Calculated properties

O2Ti-II (Pbcn), uniaxially strained by -0.5% along [001] / GFN1-xTB (tight binding) / calculated smallest direct gap: 2.041 eV [expt.: unstrained O2Ti (anatase, I41/amd): smallest direct gap 3.5 eV]
Ag2AuCl3 (P-3m1) / PBE+D3 / formation energy: -0.30 eV/atom
Ag2BaGa (R-3m), +1% (0001) biaxial strain / PET-MAD-S 1.6 (machine-learned potential) / energy relative to the unstrained cell: 2.186 meV/atom / mean in-plane stress, positive in tension: 1.322 GPa
As2Ge2Te5 (P-3m1), -0.8% (0001) biaxial strain / rev-vdW-DF2 / volume: 27.4 Å³/atom
IrCo5 (Amm2), +1% biaxial strain in the (100) plane / DFT (PBE) / longest distance from Co to its first shell of neighbours: 2.668 Å / strain normal to the (100) plane: -0.664 %
SrCaGa2H2F8 (I4/mmm), -2% biaxial strain in the (100) plane / DFT (PBEsol) / lattice constant c: 6.482 Å / density: 3.874 g/cm³ / mean distance to the nearest neighbour: 1.903 Å / shortest distance from F to its first shell of neighbours: 1.917 Å / longest distance from F to its first shell of neighbours: 1.927 Å / strain normal to the (100) plane: 1.209 %
C3GeSi6 (Cm), (001) in-plane biaxial strain of +2%, no out-of-plane cell relaxation / DFT (PBEsol) / mean distance to the nearest neighbour: 1.920 Å / shortest distance from C to its first shell of neighbours: 1.595 Å / longest distance from C to its first shell of neighbours: 2.060 Å
AlKMo2O8 (P-3m1), at a pressure of 3 GPa / DFT (PBEsol) / lattice constant a: 5.503 Å / lattice constant c: 6.691 Å / density: 3.652 g/cm³ / mean distance to the nearest neighbour: 1.842 Å / shortest distance from Mo to its first shell of neighbours: 1.730 Å / longest distance from Mo to its first shell of neighbours: 1.771 Å [expt.: AlKMo2O8 (P-3m1) at ambient pressure: a = 5.545, c = 7.07 Å (X-ray diffraction), density 3.42 g/cm³ (directly measured density)]
C2HfSi2Sn (P3m1) / DFT (PBE) / density of states within about 0.4 eV of the Fermi level: 0.318 states/eV per atom
BaO2Sn (P4mm) / rev-vdW-DF2 / density: 6.470 g/cm³ / mean distance to the nearest neighbour: 2.354 Å / lattice constant a: 4.318 Å / lattice constant c: 3.965 Å / mean distance from the Ba site to its 4 nearest neighbours: 2.690 Å
MoO9W2 (Cmmm) / PET-OMAD-S (machine-learned potential) / bulk modulus: 173 GPa
MgO2Zn (P3m1) / HSE06+D4 / calculated band gap: 3.08 eV [expt.: Mg0.5Zn0.5O (alloy): band gap 4.5 eV (film)]
Br4CuGa (C2/m) / PBE+D3(BJ) / formation energy: -0.73 eV/atom
CO4Ti (P63mc) / MACE-MPA-0+D3(BJ) (machine-learned potential) / formation energy: -2.03 eV/atom
C2NbTa (Pmm2), at the lattice parameters of TaNbN2 / PET-OMAD-S (machine-learned potential) (remark: without LO-TO splitting) / highest zone-center phonon: 593 cm-1
Se2Si (C2), +1% (001) biaxial strain / HSE06@PBE / calculated smallest direct gap: 2.463 eV